DFT results

monoclinic HfO$_{2}$ (P2$_{1}$/c), Nb$_{\mathrm{Hf}}$–H$_{\mathrm{i}}$ complex, charge -1, spin 1/2, about C1 symmetry, nucleus: Hf with 7 O at 2.01 to 2.27 Å, 3.9 Å from the atom with the most spin
functional: PBEsol on HSE06 geometries
atomic spin population (Voronoi partitioning): 0.008 electrons

4H-SiC, Re$_{\mathrm{Si}}$, 4H polytype, charge +1, spin 1, on the quasi-cubic site of Si, about C3v symmetry, nucleus: Si with 4 C at 1.88 to 1.90 Å, 3.16 Å from the atom with the most spin, mean of 9 alike
functional: PBEsol on HSE06 geometries
atomic spin population (Voronoi partitioning): 0.026 electrons

cubic Y$_{2}$O$_{3}$, N$_{\mathrm{O}}$–v$_{\mathrm{Y}}$ complex, charge +1, spin 1/2, on the Y site with 6 O at a mean 2.28 Å, about C1 symmetry, nucleus: Y with 6 O at 2.21 to 2.43 Å and 1 N at 2.87 Å, 2.87 Å from the atom with the most spin
functional: HSE
atomic spin population (Voronoi partitioning): 0.007 electrons
s-projected spin magnetization within the atom's PAW sphere: -0.001 electrons
N$_{d}$↑ − N$_{d}$↓ in the atom's PAW sphere: 0.006 electrons
f-electron spin density integrated over the atomic PAW sphere: 0.002 electrons

HfZrO$_{4}$ (Pc), Al$_{\mathrm{Zr}}$–La$_{\mathrm{Zr}}$ complex, polar orthorhombic phase, Hf and Zr in alternate (001) planes, charge -1, spin 1/2, about C1 symmetry, nucleus: Hf with 7 O at 2.05 to 2.30 Å, 2.14 Å from the atom with the most spin
functional: PBEsol on HSE06 geometries
remark: this charge is never the stable one
atomic spin population (Voronoi partitioning): 0.006 electrons